First-principles data

crystal  symmetry  functional  remark  result
ScRu2Ga  #123  r2SCAN meta-GGA  -  average Sc Bader charge 1.50 e; average Ru Bader charge -0.85 e; average Ga Bader charge 0.20 e
Y3Pt4In2  #12  r2SCAN meta-GGA  -  width of the photon-energy range with hyperbolic dispersion 0.00 eV; avg. Im ε_inter for λ from 800 to 2500 nm 39
Sr2AcPaN4  #10  r²SCAN shifted to the HSE06 gap  -  theoretical excess of the optical onset over the energy gap 0.45 eV; threshold energy for direct absorption of 10 per micrometer 2.63 eV; direct optical absorption coefficient α at λ = 589 nm 2.4 per μm; maximum theoretical PV efficiency for a 0.5-micrometer-thick absorber (direct absorption only) 19.9 %
Sc3IrGa5  #189  r2SCAN meta-GGA  -  mean Bader basin volume V_Bader of Sc 11.6 Å^3; mean Bader basin volume V_Bader of Ir 24.6 Å^3; mean Bader basin volume V_Bader of Ga 19.4 Å^3
YPd5S  #123  r2SCAN meta-GGA  -  g(E_F) 0.56 per eV per atom
Rb2TiF8  C2/m  r2SCAN meta-GGA  -  Rb 4p orbital occupancy per atom 6.0; band center ε_4p − E_VBM of occupied Rb states -6.64 eV; Ti 3d orbital occupancy per atom 1.8; band center ε_3d − E_VBM of occupied Ti states -2.31 eV; F 2p orbital occupancy per atom 5.4; band center ε_2p − E_VBM of occupied F states -1.51 eV
KBr2F11  #140  r²SCAN shifted to the HSE06 gap  -  threshold energy for direct absorption of 1 per micrometer 4.47 eV; theoretical excess of the optical onset over the energy gap 0.01 eV; threshold energy for direct absorption of 10 per micrometer 4.49 eV; direct optical absorption coefficient α at λ = 589 nm 0.00 per μm; maximum theoretical PV efficiency for a 0.5-micrometer-thick absorber (direct absorption only) 0.0 %
V4Cr3  #166  r2SCAN meta-GGA  -  ρλ product along the least favorable axis 9.59 ×10⁻¹⁶ Ω m²
SrBi2OsO8  Cmmm  r2SCAN meta-GGA  -  convex hull distance ΔE_hull 83 meV per atom; energy of cohesion 4.55 eV/atom; density 7.26 g/cc; E_form (SOC) -1.373 eV/atom
Y5Cu4Zn  P4/mmm  r2SCAN meta-GGA  -  plasma frequency 4.49 eV; √⟨v_F²⟩ 5.45 ×10⁵ m/s; interconnect figure of merit ρλ 13.5 ×10⁻¹⁶ Ω m²; minimum plasma frequency 4.10 eV; Drude plasma energy (maximum over directions) 4.68 eV; resistivity–mean free path product along the best axis 12.4 ×10⁻¹⁶ Ω m²
Fr2ScInF6  #225  r2SCAN meta-GGA  -  main component V_zz of the EFG tensor at Fr 0.00 ×10²¹ V/m²; main component V_zz of the EFG tensor at Sc 0.00 ×10²¹ V/m²; main component V_zz of the EFG tensor at In 0.00 ×10²¹ V/m²; main component V_zz of the EFG tensor at F 2.80 ×10²¹ V/m²; η_Q(F) 0.00
HfWZn4  #216  r2SCAN meta-GGA  -  formation energy from the elements -0.1 eV/atom
Li2RhO3  Fddd  r2SCAN meta-GGA  -  magnetisation μ_0M 0.22 T; degree of spin polarisation at the Fermi energy -100 %
CaAg2InF8  #10  r2SCAN meta-GGA  -  main component V_zz of the EFG tensor at Ag 10.5 ×10²¹ V/m²; η_Q(Ag) 0.76; main component V_zz of the EFG tensor at Ca -0.96 ×10²¹ V/m²; η_Q(Ca) 0.95; Ca NQCC (absolute value) 0.951 MHz; highest pure quadrupole resonance frequency of calcium 0.184 MHz
Ho6Cu16Al7  #225  r2SCAN meta-GGA  -  bare Drude plasma energy 2.33 eV; energy of the lowest plasmon mode 14.92 eV; plasmonic quality factor −ε_1/ε_2 at 633 nm 0.61; solar absorptance of an opaque sample 35 %; VLT (10 nm film) 32 %; avg. Im ε_inter for λ from 800 to 2500 nm 58
CsSrCl3  P4/mbm  r²SCAN+rVV10  -  C11 31.7 GPa; C12 18.9 GPa; C13 15.5 GPa; C33 59.8 GPa; C44 8.0 GPa; C66 16.5 GPa
SrCu2GeS4  #121  r2SCAN meta-GGA  -  main component V_zz of the EFG tensor at Sr 2.76 ×10²¹ V/m²; η_Q(Sr) 0.00; Sr NQCC (absolute value) 20.3 MHz; highest pure quadrupole resonance frequency of strontium 3.39 MHz; main component V_zz of the EFG tensor at Cu 5.31 ×10²¹ V/m²; η_Q(Cu) 0.00
Sr2BN2H  #62  r2SCAN meta-GGA  -  first-neighbor distance r(B–N) 1.33 Å; first-neighbor distance r(Sr–H) 2.50 Å
Tl2YAcS4  #10  HSE06 hybrid DFT  -  theoretical E_g^dir 2.60 eV; theoretical electronic band gap E_g with SOC included 2.09 eV; theoretical lowest direct energy gap with spin–orbit effects 2.49 eV
Sc6MnSb2  #189  r2SCAN meta-GGA  -  average Sc Bader charge 1.26 e; average Mn Bader charge -3.16 e; average Sb Bader charge -2.19 e
La2ScIn3  #123  r2SCAN meta-GGA  -  atomic volume 28 A^3/atom
MgCu5Al2  I41/amd  r2SCAN meta-GGA  -  plasma frequency 7.51 eV; √⟨v_F²⟩ 10.8 ×10⁵ m/s; interconnect figure of merit ρλ 9.63 ×10⁻¹⁶ Ω m²; minimum plasma frequency 7.42 eV; Drude plasma energy (maximum over directions) 7.55 eV; resistivity–mean free path product along the best axis 9.48 ×10⁻¹⁶ Ω m²
C9H10N2S  P-1  r²SCAN+rVV10 shifted to the HSE06 gap  -  threshold energy for direct absorption of 1 per micrometer 3.60 eV; theoretical excess of the optical onset over the energy gap 0.10 eV; threshold energy for direct absorption of 10 per micrometer 4.08 eV; direct optical absorption coefficient α at λ = 589 nm 0.00 per μm; maximum theoretical PV efficiency for a 0.5-micrometer-thick absorber (direct absorption only) 0.9 %
K4ZnU3N8  R-3m  r²SCAN shifted to the HSE06 gap  -  long-wavelength refractive index 2.47; optical dielectric constant 6.12; RI at 589 nm 2.66; Δn (long-wavelength limit) 0.487; birefringence (λ = 589 nm) 0.628; threshold energy for direct absorption of 1 per micrometer 2.64 eV
Sr2Rh3PtGa4  #115  r2SCAN meta-GGA  metallic, and in good metals electrons carry most of the heat  K/μ 3.10; v_l 4.30 km/s; S-wave velocity V_S 2.04 km/s; mean acoustic wave velocity 2.30 km/s; Debye temp. 256 K; minimum lattice contribution to the thermal conductivity 0.65 W/m·K
Au2RuCl6  C2/c  r²SCAN+rVV10  -  main component V_zz of the EFG tensor at Ru 13.2 ×10²¹ V/m²; η_Q(Ru) 0.06; Ru NQCC (absolute value) 147 MHz; highest pure quadrupole resonance frequency of ruthenium 44.0 MHz
Sc6AlSb2  #189  r2SCAN meta-GGA  -  Sc 3d orbital occupancy per atom 1.9; E_F-referenced center of mass of the occupied Sc 3d partial DOS -1.56 eV; Al 3p orbital occupancy per atom 2.9; E_F-referenced center of mass of the occupied Al 3p partial DOS -1.81 eV; Sb 5s orbital occupancy per atom 1.6; E_F-referenced center of mass of the occupied Sb 5s partial DOS -10.18 eV
Zr4Fe4Ge7  #139  r2SCAN meta-GGA  -  mean Bader basin volume V_Bader of Zr 14.7 Å^3; mean Bader basin volume V_Bader of Fe 12.1 Å^3; mean Bader basin volume V_Bader of Ge 18.4 Å^3
BiClF8  #2  r²SCAN+rVV10 shifted to the HSE06 gap  -  principal refractive index at 589 nm (25° from b) 1.55; index of refraction at 589 nm along a principal axis tilted 29° from a 1.69; refractive index at 589 nm at 7° to the c axis 1.75
RbUOCl4  #12  r²SCAN+rVV10  -  theoretical E_g^dir 1.58 eV; theoretical electronic band gap E_g with SOC included 1.29 eV
SrAuIn2  #11  r2SCAN meta-GGA  -  Fermi-level density of states g(E_F) in the presence of SOC 0.39 per eV per atom
Cs2KRuF6  #225  r2SCAN meta-GGA  -  Ru magnetic moment 0.64 Bohr magnetons